First-principles data

tetragonal Pb8SeS3Te4 [#139]; PET-MAD-S 1.6 (machine-learned potential) (remark: doubtful: the cell and its end members may not have kept one structure); energy of mixing from Pb2SeTe and Pb2STe in the P4/mmm structure: -0.133 meV/atom
tetragonal Pb4SeSTe2 [#123]; PET-MAD-S 1.6 (machine-learned potential); energy of mixing from Pb2SeTe and Pb2STe in the P4/mmm structure: 1.891 meV/atom